Co$_3$PtCu$_4$ [P2/m, #10] by PET-OMat-S (machine-learned potential) -> bulk modulus K 164 GPa